Computed values

Calculations on BeHg₄Se₅ (I4̄, no. 82) ((001) biaxial strain, ε∥ = +2%, ε⊥ = 0) with vdW-DF2 (remark: without LO-TO splitting) yield a highest Γ-point phonon frequency of 342 cm-1.
Calculations on mercuric molybdate (C2/c, no. 15) ((100) biaxial strain, ε∥ = +2.4%, ε⊥ = 0) with PBEsol yield an elastic strain energy of 6.226 meV/atom and an average in-plane normal stress (+ tensile, − compressive) of 2.849 GPa.
Calculations on Cu₂Ag (Fd3̄m, no. 227) with PBEsol yield a lowest zone-center optical phonon frequency (negative if imaginary) of 80.32 cm-1 and an electron MFP at 300 K of 23.75 nm.
With HSE06, we obtain for ThCdNAs (R3̄m, no. 166) (+1.5% [112̄0] uniaxial strain, lateral dimensions fixed) an average distance from each atom to its closest neighbor of 2.445 Å, a shortest Th nearest-neighbour distance of 2.268 Å and a longest Th bond length in the first coordination shell of 2.499 Å.
Calculations on HfPtAl (P6₃/mmc, no. 194) with SevenNet-0 (machine-learned potential) yield a G_VRH of 31.21 GPa, a modulus of elasticity (Hill average) of 87.87 GPa, an elastic constant C11 of 244.7 GPa, an elastic constant C12 of 179.9 GPa, an elastic constant C13 of 132.4 GPa and an elastic constant C33 of 150.3 GPa.
With PBEsol, we obtain for CaFe₂Si₂ (I4/mmm, no. 139) (+2% uniaxial deformation along [100]) an average volume per atom of 15.0 Å³ per atom.
With LDA, we obtain for TiMoRu (P4/nmm, no. 129) a calculated band gap of 0.00 eV.
With PBEsol, we obtain for MgTiRhTl (F4̄3m, no. 216) a directionally averaged hole effective mass (harmonic mean) of 0.857 m0, a G_VRH of 19.25 GPa, a modulus of elasticity (Hill average) of 54.98 GPa, an elastic constant C11 of 132.8 GPa and an elastic constant C12 of 124.6 GPa.